First-principles data

Compound & Space group & Case & Functional & Result \\
\hline
Bi₂SSeI₂ & Pm & ultrathin sheet, 3 monolayers & HSE06+D3 & mean nearest-neighbour (NN) spacing 2.872 angstrom; distance between the outermost atomic planes 17.76 angstrom; average spacing between neighboring layers 6.932 angstrom \\
SrAgAl₂Si & Imm2 & (010) surface plane, d_slab = 8.8 Å & DFT-r2SCAN & mean nearest-neighbour (NN) spacing 2.700 angstrom; slab thickness d between the centres of the outermost atoms 7.094 angstrom; shortest interatomic distance 2.490 angstrom \\
RuIrCu & P4/nmm & (001) surface plane, d_slab = 10.8 Å & DFT-r2SCAN & mean nearest-neighbour (NN) spacing 2.552 angstrom; slab thickness d between the centres of the outermost atoms 8.791 angstrom; shortest interatomic distance 2.498 angstrom \\
NbSe₂Br₂ & C2/m & ultrathin sheet, 2 monolayers & HSE06+D3 & mean nearest-neighbour (NN) spacing 2.523 angstrom; distance between the outermost atomic planes 11.17 angstrom; average spacing between neighboring layers 6.832 angstrom \\
SrRhGe₃ & I4mm & (100) surface plane, d_slab = 6.6 Å & DFT-r2SCAN & mean nearest-neighbour (NN) spacing 2.611 angstrom; slab thickness d between the centres of the outermost atoms 4.506 angstrom; shortest interatomic distance 2.390 angstrom \\
HfGeO₄ & Cmmm & (010) surface plane, d_slab = 6.6 Å & DFT-r2SCAN & mean nearest-neighbour (NN) spacing 1.898 angstrom; slab thickness d between the centres of the outermost atoms 6.068 angstrom; shortest interatomic distance 1.823 angstrom \\
MgSc2Pt2 & P4/mbm & (100) surface, 14.9 Å film & DFT-r2SCAN & mean nearest-neighbour (NN) spacing 2.719 angstrom; slab thickness d between the centres of the outermost atoms 13.49 angstrom; shortest interatomic distance 2.658 angstrom \\
Zr₂RhAu₆ & C2/m & (010) surface plane, d_slab = 3.8 Å & DFT-r2SCAN & mean nearest-neighbour (NN) spacing 2.659 angstrom; slab thickness d between the centres of the outermost atoms 2.640 angstrom; shortest interatomic distance 2.427 angstrom \\
Pb₃CdSSe₃ & Cm & (010) surface plane, d_slab = 4.2 Å & DFT-HSE06 & mean nearest-neighbour (NN) spacing 2.705 angstrom; slab thickness d between the centres of the outermost atoms 2.678 angstrom; shortest interatomic distance 2.551 angstrom \\
BaLa₅Sb₆ & C2/m & (010) surface plane, d_slab = 20.8 Å & DFT-r2SCAN & mean nearest-neighbour (NN) spacing 3.203 angstrom; slab thickness d between the centres of the outermost atoms 19.43 angstrom; shortest interatomic distance 3.120 angstrom \\
IrRh₂CoAl₄ & R-3m & (11-20) surface plane, d_slab = 4.2 Å & DFT-r2SCAN & mean nearest-neighbour (NN) spacing 2.522 angstrom; slab thickness d between the centres of the outermost atoms 2.398 angstrom; shortest interatomic distance 2.510 angstrom \\
MgHf2Ni2 & P4/mbm & (100) surface, 14.4 Å film & DFT-r2SCAN & mean nearest-neighbour (NN) spacing 2.609 angstrom; slab thickness d between the centres of the outermost atoms 12.95 angstrom; shortest interatomic distance 2.500 angstrom \\
BaRuZnP & P4/nmm & (100) surface plane, d_slab = 7.9 Å & DFT-r2SCAN & mean nearest-neighbour (NN) spacing 2.570 angstrom; slab thickness d between the centres of the outermost atoms 6.500 angstrom; shortest interatomic distance 2.265 angstrom \\
LaBiO2Se & P21/m & (010) surface, 8.1 Å film & DFT-HSE06 & mean nearest-neighbour (NN) spacing 2.364 angstrom; slab thickness d between the centres of the outermost atoms 6.098 angstrom; shortest interatomic distance 2.111 angstrom \\
MoGeO₄ & I4₁md & (110) surface plane, d_slab = 6.8 Å & DFT-r2SCAN & mean nearest-neighbour (NN) spacing 1.812 angstrom; slab thickness d between the centres of the outermost atoms 6.884 angstrom; shortest interatomic distance 1.714 angstrom \\
Ni₅Si & Pmmn & (001) surface plane, d_slab = 9.8 Å & DFT-r2SCAN & mean nearest-neighbour (NN) spacing 2.378 angstrom; slab thickness d between the centres of the outermost atoms 8.370 angstrom; shortest interatomic distance 2.353 angstrom \\
FeCo₄ & R-3m & (0001) surface plane, d_slab = 8.0 Å & DFT-PBEsol & mean nearest-neighbour (NN) spacing 2.298 angstrom; slab thickness d between the centres of the outermost atoms 6.914 angstrom; shortest interatomic distance 2.245 angstrom \\
Ni₂SnSb & - & thin (010)-oriented layer, ca. 10 Å thick, in the ordered crystal's own setting, outermost Sn sites occupied by In & DFT-PBEsol & mean nearest-neighbour (NN) spacing 2.522 angstrom; distance between the outermost atomic planes 8.921 angstrom; distance from a substituted site to the nearest host atom in the film 2.574 angstrom \\
LaCoZn & P-62m & (10-10) surface, 18.2 Å film & DFT-r2SCAN & mean nearest-neighbour (NN) spacing 2.603 angstrom; slab thickness d between the centres of the outermost atoms 17.05 angstrom; shortest interatomic distance 2.461 angstrom \\
PtAuGa₂ & Pmc2₁ & (110) surface plane, d_slab = 9.3 Å & DFT-r2SCAN & mean nearest-neighbour (NN) spacing 2.492 angstrom; slab thickness d between the centres of the outermost atoms 7.698 angstrom; shortest interatomic distance 2.452 angstrom \\
Eu3Bi2S4F4 & I4/mmm & sheet, 2 layers & rVV10 & mean nearest-neighbour (NN) spacing 2.594 angstrom; distance between the outermost atomic planes 28.90 angstrom; average spacing between neighboring layers 16.11 angstrom \\
Rh₃In₄ & R-3m & (0001) surface plane, d_slab = 21.7 Å & DFT-r2SCAN & mean nearest-neighbour (NN) spacing 2.727 angstrom; slab thickness d between the centres of the outermost atoms 20.14 angstrom; shortest interatomic distance 2.697 angstrom \\
InAlSe₂ & Cc & (010) surface plane, d_slab = 8.7 Å & DFT-PBEsol & mean nearest-neighbour (NN) spacing 2.473 angstrom; slab thickness d between the centres of the outermost atoms 7.450 angstrom; shortest interatomic distance 2.336 angstrom \\
AlNbO₄ & P2/c & (001) surface plane, d_slab = 4.9 Å & DFT-HSE06 & mean nearest-neighbour (NN) spacing 1.820 angstrom; slab thickness d between the centres of the outermost atoms 4.037 angstrom; shortest interatomic distance 1.794 angstrom \\
Ge₂Bi₂Se₅ & Cm & (010) surface plane, d_slab = 8.6 Å & DFT-r2SCAN & mean nearest-neighbour (NN) spacing 2.602 angstrom; slab thickness d between the centres of the outermost atoms 5.755 angstrom; shortest interatomic distance 2.492 angstrom \\
Mn₃Sn & P6₃/mmc & (0001) surface plane, d_slab = 6.4 Å & DFT-PBEsol & mean nearest-neighbour (NN) spacing 2.534 angstrom; slab thickness d between the centres of the outermost atoms 4.751 angstrom; shortest interatomic distance 2.484 angstrom \\
Mn₄CoAl₅ & P4/mmm & (110) surface plane, d_slab = 5.8 Å & DFT-r2SCAN & mean nearest-neighbour (NN) spacing 2.568 angstrom; slab thickness d between the centres of the outermost atoms 4.076 angstrom; shortest interatomic distance 2.388 angstrom \\
KLi₂F₃ & I4/mmm & (100) surface plane, d_slab = 9.4 Å & DFT-HSE06 & mean nearest-neighbour (NN) spacing 2.007 angstrom; slab thickness d between the centres of the outermost atoms 7.728 angstrom; shortest interatomic distance 1.802 angstrom \\
Mg₅STe₄ & I-4m2 & (100) surface plane, d_slab = 9.0 Å & DFT-r2SCAN & mean nearest-neighbour (NN) spacing 2.645 angstrom; slab thickness d between the centres of the outermost atoms 7.939 angstrom; shortest interatomic distance 2.410 angstrom \\
AgInHfS₃ & Cmcm & (010) surface plane, d_slab = 22.5 Å & DFT-PBEsol & mean nearest-neighbour (NN) spacing 2.497 angstrom; slab thickness d between the centres of the outermost atoms 20.49 angstrom; shortest interatomic distance 2.356 angstrom \\
RuCo₂Ni₂Al₅ & P4mm & (110) surface plane, d_slab = 8.2 Å & DFT-PBEsol & mean nearest-neighbour (NN) spacing 2.424 angstrom; slab thickness d between the centres of the outermost atoms 6.329 angstrom; shortest interatomic distance 2.341 angstrom \\
SrTiN2 & - & (100) film, about 10 Å thick, with Zr for the outermost Ti & DFT-PBEsol & mean nearest-neighbour (NN) spacing 2.074 angstrom; distance between the outermost atomic planes 8.002 angstrom; distance from a substituted site to the nearest host atom in the film 1.937 angstrom \\